First-principles data

| Compound | Space group | Method | Volume [Å³ per atom] |
|---|---|---|---|
| LaAgMgSe3 | R3m | r2SCAN+rVV10 | 27.6 |
| ZnAlN | Cc | DFT (r2SCAN) | 12.3 |
| Nb3InBi | P4/nmm | r2SCAN+rVV10 | 21.2 |
| HfAgSn2 | C2 | DFT (r2SCAN) | 21.2 |